First-principles data

Compound & Symmetry & Case & Functional & Density of states within about 0.4 eV of the Fermi level [states/eV per atom] & Energy relative to the unstrained cell [meV/atom] & Mean in-plane stress, positive in tension [GPa] \\
\hline
Pt3NiSi4 & Cmc21 & -1% biaxial strain in the (001) plane & PBEsol & 0.255 & 2.793 & -3.247 \\